Calculated properties

Crystal, Case, Functional, Remark, Li 1s BE shift referenced to the lithium-on-zirconium defect with charge -3 [eV]
monoclinic O2Zr, "lithium atom occupying a zirconium lattice site (LiZr), charge -1, atom: Li with 5 O at 1.96 to 2.32 Å, part of the defect", HSE06 ΔSCF on r2SCAN geometries, "such values missed their lab check, which had only other elements", 0.40